Calculated properties

Task: estimate the r²SCAN result for Li2CaAs2 [P-3m1].
Answer: theoretical density 3.196 g/cm³, mean nearest-neighbour distance 2.657 Å, cell parameter a 3.961 Å, length of lattice vector c 7.792 Å and mean Li-site bond distance (CN = 4) 2.591 Å

Q: What does r²SCAN give for ZnLaSi [I-4m2] (keeping the LaAuSi lattice) (remark: doubtful)?
A: The bulk resistivity × MFP, c direction is 18.04 10⁻¹⁶ Ω m².